| Compound | Symmetry | Case | Functional | Remark | Result |
|---|---|---|---|---|---|
| SnAgLa3Se7 | P63, no. 173 | As substitutional on Se (AsSe) (site 2 of 3), 1 of 14 replaced | MGGAC | doubtful | total spin magnetic moment of the cell 0.326 Bohr magnetons; largest single-site spin moment (m_max) 0.118 Bohr magnetons |
| Bi2Al4O9 | Pbam | Ru substituting for Bi, 1 in 4 | WC | - | total spin magnetic moment of the cell 1 Bohr magnetons; largest single-site spin moment (m_max) 0.727 Bohr magnetons |
| CuCo3N | Pm-3m, no. 221 | neutral Cu monovacancy (VCu), simulation box of 35 atoms | HSE06 hybrid DFT | - | total spin magnetic moment of the cell 38.76 Bohr magnetons; largest single-site spin moment (m_max) 1.913 Bohr magnetons |
| Cu2HgSiS4 | Pmn21 | Nb substituting for Si, 1 in 4 | LC-ωPBE | - | total spin magnetic moment of the cell 1 Bohr magnetons; largest single-site spin moment (m_max) 0.659 Bohr magnetons |
| GaInNAs | Pmc21, no. 26 | Si substitutional on N (SiN), 1 of 8 replaced | PBEsol+D3(BJ) | doubtful: the moment doesn't fit the electron count, so bands are partly filled on this k-mesh | total spin magnetic moment of the cell 0.799 Bohr magnetons; largest single-site spin moment (m_max) 0.092 Bohr magnetons |
| Ni2Pd9Te | P4/mmm, no. 123 | Pt substitutional on Pd (PtPd) (site 2 of 4), 1 of 18 replaced | HSE06 hybrid DFT | - | total spin magnetic moment of the cell 10.63 Bohr magnetons; largest single-site spin moment (m_max) 1.567 Bohr magnetons |
| Al3Sc4N7 | Cm, no. 8 | neutral Sc monovacancy (VSc) (site 2 of 4), simulation box of 42 atoms | r2SCAN+rVV10 | doubtful: the moment doesn't fit the electron count, so bands are partly filled on this k-mesh | total spin magnetic moment of the cell 1.317 Bohr magnetons; largest single-site spin moment (m_max) 0.427 Bohr magnetons |
| Ti2Ga2O7 | P21/c, no. 14 | Zn substitutional on Ga (ZnGa), 1 of 8 replaced | SOGGA | - | total spin magnetic moment of the cell 0.999 Bohr magnetons; largest single-site spin moment (m_max) 0.527 Bohr magnetons |
| Sr2CN2ClBr | Cm, no. 8 | S substitutional on Cl (SCl), 1 of 6 replaced | TASK | - | total spin magnetic moment of the cell 0.999 Bohr magnetons; largest single-site spin moment (m_max) 0.527 Bohr magnetons |
| H2InAsO5 | P-1, no. 2 | Cd substitutional on In (CdIn), 1 of 4 replaced | DFT (PBEsol) | - | total spin magnetic moment of the cell 1 Bohr magnetons; largest single-site spin moment (m_max) 0.376 Bohr magnetons |
| SnHf2S3Se3 | P3m1, no. 156 | In substitutional on Sn (InSn), 1 of 4 replaced | r2SCAN+D3(BJ) | doubtful | total spin magnetic moment of the cell 0.378 Bohr magnetons; largest single-site spin moment (m_max) 0.057 Bohr magnetons |
| Pt3Al | I4/mcm | Co substituting for Al, 1 in 8 | N12 | doubtful | total spin magnetic moment of the cell 3.322 Bohr magnetons |